Calculated properties

Calculations on a Zn-for-Cu substitution in CuInTe2 (space group I-42d) (1 in every 8 substituted) with r2SCAN yield a ΔE_sub of 0.26 eV.
Calculations on Co substituting for Mn (next to 10 Ir and 2 Mn) in Mn3Ir5 (space group Cmmm) (1 in 12) with PBEsol (remark: doubtful: the cells may be in different spin or electronic states, so their differences needn't come from the stated change) yield a DOS within ~0.4 eV of EF of 0.989 states/eV per atom, a spin polarisation in the vicinity of the Fermi level of 19.98 %, a total spin moment ms of the cell of 11.86 μB and a largest atomic spin magnetic moment of 2.410 μB.
With r2SCAN, we obtain for SrCaPt (space group F-43m) a lattice constant a of 7.149 Å.
Calculations on Mg2Au2Ag3 (space group C2/m) with MS0 yield a DOS within ~0.2 eV of EF of 0.256 states/eV per atom.